{"formula": "Ni3Pb2S2", "sg": "R-3m", "case": "r2SCAN structure", "xc": "r2SCAN + SOC + Boltzmann transport with a constant mean free path", "remark": "not checked against measurements", "transverse orbital magnetoresistance Δρ/ρ (averaged over three axes, with field times mean free path at 100 T nm) [%]": 2.7, "transverse orbital magnetoresistance Δρ/ρ (averaged over three axes, with field times mean free path at 1000 T nm) [%]": 96, "longitudinal orbital magnetoresistance Δρ/ρ (averaged over three axes, with field times mean free path at 100 T nm) [%]": 0.94, "longitudinal orbital magnetoresistance Δρ/ρ (averaged over three axes, with field times mean free path at 1000 T nm) [%]": 20}
{"formula": "YMgGa", "sg": "P-62m", "case": "r2SCAN structure", "xc": "PBEsol + Boltzmann transport with a constant mean free path", "remark": "not checked against measurements", "transverse orbital magnetoresistance Δρ/ρ (averaged over three axes, with field times mean free path at 100 T nm) [%]": 2.9, "transverse orbital magnetoresistance Δρ/ρ (averaged over three axes, with field times mean free path at 1000 T nm) [%]": 120, "longitudinal orbital magnetoresistance Δρ/ρ (averaged over three axes, with field times mean free path at 100 T nm) [%]": 0.79, "longitudinal orbital magnetoresistance Δρ/ρ (averaged over three axes, with field times mean free path at 1000 T nm) [%]": 13}
{"formula": "tetragonal Mo₂N", "sg": "#141", "case": "at the r2SCAN equilibrium geometry", "xc": "LAK + Boltzmann transport with a constant mean free path", "remark": "not checked against measurements; the lattice has imaginary phonons at 295 K in one or more functionals", "transverse orbital magnetoresistance Δρ/ρ (averaged over three axes, with field times mean free path at 100 T nm) [%]": 1.4, "transverse orbital magnetoresistance Δρ/ρ (averaged over three axes, with field times mean free path at 1000 T nm) [%]": 44, "longitudinal orbital magnetoresistance Δρ/ρ (averaged over three axes, with field times mean free path at 100 T nm) [%]": 0.71, "longitudinal orbital magnetoresistance Δρ/ρ (averaged over three axes, with field times mean free path at 1000 T nm) [%]": 20}
{"formula": "cubic ScRh₃B", "sg": "#221", "case": "at the r2SCAN equilibrium geometry", "xc": "r2SCAN + Boltzmann transport with a constant mean free path", "remark": "not checked against measurements", "transverse orbital magnetoresistance Δρ/ρ (averaged over three axes, with field times mean free path at 100 T nm) [%]": 0.94, "transverse orbital magnetoresistance Δρ/ρ (averaged over three axes, with field times mean free path at 1000 T nm) [%]": 26, "longitudinal orbital magnetoresistance Δρ/ρ (averaged over three axes, with field times mean free path at 100 T nm) [%]": 0.78, "longitudinal orbital magnetoresistance Δρ/ρ (averaged over three axes, with field times mean free path at 1000 T nm) [%]": 20}
{"formula": "cubic BaPtP", "sg": "#198", "case": "at the r2SCAN equilibrium geometry", "xc": "r2SCAN + Boltzmann transport with a constant mean free path", "remark": "not checked against measurements", "transverse orbital magnetoresistance Δρ/ρ (averaged over three axes, with field times mean free path at 100 T nm) [%]": 2.3, "transverse orbital magnetoresistance Δρ/ρ (averaged over three axes, with field times mean free path at 1000 T nm) [%]": 140, "longitudinal orbital magnetoresistance Δρ/ρ (averaged over three axes, with field times mean free path at 100 T nm) [%]": 0.50, "longitudinal orbital magnetoresistance Δρ/ρ (averaged over three axes, with field times mean free path at 1000 T nm) [%]": 6.9}
{"formula": "tetragonal La₃In₄Ge", "sg": "#140", "case": "at the r2SCAN equilibrium geometry", "xc": "r2SCAN + SOC + Boltzmann transport with a constant mean free path", "remark": "not checked against measurements", "transverse orbital magnetoresistance Δρ/ρ (averaged over three axes, with field times mean free path at 100 T nm) [%]": 5.7, "transverse orbital magnetoresistance Δρ/ρ (averaged over three axes, with field times mean free path at 1000 T nm) [%]": 110, "longitudinal orbital magnetoresistance Δρ/ρ (averaged over three axes, with field times mean free path at 100 T nm) [%]": 3.2, "longitudinal orbital magnetoresistance Δρ/ρ (averaged over three axes, with field times mean free path at 1000 T nm) [%]": 41}
{"formula": "LaRhSi3", "sg": "I4mm", "case": "r2SCAN structure", "xc": "r2SCAN + SOC + Boltzmann transport with a constant mean free path", "remark": "not checked against measurements", "transverse orbital magnetoresistance Δρ/ρ (averaged over three axes, with field times mean free path at 100 T nm) [%]": 0.84, "transverse orbital magnetoresistance Δρ/ρ (averaged over three axes, with field times mean free path at 1000 T nm) [%]": 31, "longitudinal orbital magnetoresistance Δρ/ρ (averaged over three axes, with field times mean free path at 100 T nm) [%]": 0.38, "longitudinal orbital magnetoresistance Δρ/ρ (averaged over three axes, with field times mean free path at 1000 T nm) [%]": 13}
{"formula": "IrPdB", "sg": "Fdd2", "case": "r2SCAN structure, axes c < a < b", "xc": "PBEsol + Boltzmann transport with a constant mean free path", "remark": "not checked against measurements", "transverse orbital magnetoresistance Δρ/ρ (averaged over three axes, with field times mean free path at 100 T nm) [%]": 1.7, "transverse orbital magnetoresistance Δρ/ρ (averaged over three axes, with field times mean free path at 1000 T nm) [%]": 49, "longitudinal orbital magnetoresistance Δρ/ρ (averaged over three axes, with field times mean free path at 100 T nm) [%]": 0.98, "longitudinal orbital magnetoresistance Δρ/ρ (averaged over three axes, with field times mean free path at 1000 T nm) [%]": 22}
{"formula": "tetragonal YCuAs₂", "sg": "#129", "case": "at the r2SCAN equilibrium geometry", "xc": "HSE06 + Boltzmann transport with a constant mean free path", "remark": "not checked against measurements", "transverse orbital magnetoresistance Δρ/ρ (averaged over three axes, with field times mean free path at 100 T nm) [%]": 1.2, "transverse orbital magnetoresistance Δρ/ρ (averaged over three axes, with field times mean free path at 1000 T nm) [%]": 51, "longitudinal orbital magnetoresistance Δρ/ρ (averaged over three axes, with field times mean free path at 100 T nm) [%]": 0.45, "longitudinal orbital magnetoresistance Δρ/ρ (averaged over three axes, with field times mean free path at 1000 T nm) [%]": 6.0}
{"formula": "L12 TaIr₃", "sg": "#221", "case": "at the r2SCAN equilibrium geometry", "xc": "r2SCAN + SOC + Boltzmann transport with a constant mean free path", "remark": "not checked against measurements", "transverse orbital magnetoresistance Δρ/ρ (averaged over three axes, with field times mean free path at 100 T nm) [%]": 0.36, "transverse orbital magnetoresistance Δρ/ρ (averaged over three axes, with field times mean free path at 1000 T nm) [%]": 22, "longitudinal orbital magnetoresistance Δρ/ρ (averaged over three axes, with field times mean free path at 100 T nm) [%]": 0.027, "longitudinal orbital magnetoresistance Δρ/ρ (averaged over three axes, with field times mean free path at 1000 T nm) [%]": 0.67}
{"formula": "orthorhombic Y₄C₅", "sg": "#55", "case": "DFT-r2SCAN optimised structure, c0 < a0 < b0", "xc": "HSE06 + Boltzmann transport with a constant mean free path", "remark": "not checked against measurements", "transverse orbital magnetoresistance Δρ/ρ (averaged over three axes, with field times mean free path at 100 T nm) [%]": 1.1, "transverse orbital magnetoresistance Δρ/ρ (averaged over three axes, with field times mean free path at 1000 T nm) [%]": 28, "longitudinal orbital magnetoresistance Δρ/ρ (averaged over three axes, with field times mean free path at 100 T nm) [%]": 0.56, "longitudinal orbital magnetoresistance Δρ/ρ (averaged over three axes, with field times mean free path at 1000 T nm) [%]": 14}
{"formula": "Y2Ni12P7", "sg": "P-6", "case": "r2SCAN structure", "xc": "r2SCAN + Boltzmann transport with a constant mean free path", "remark": "not checked against measurements", "transverse orbital magnetoresistance Δρ/ρ (averaged over three axes, with field times mean free path at 100 T nm) [%]": 2.2, "transverse orbital magnetoresistance Δρ/ρ (averaged over three axes, with field times mean free path at 1000 T nm) [%]": 78, "longitudinal orbital magnetoresistance Δρ/ρ (averaged over three axes, with field times mean free path at 100 T nm) [%]": 1.0, "longitudinal orbital magnetoresistance Δρ/ρ (averaged over three axes, with field times mean free path at 1000 T nm) [%]": 23}